LDA gives orthorhombic Nb<sub>8</sub>C<sub>5</sub>N in Cmmm a volume of 12 Å³/atom.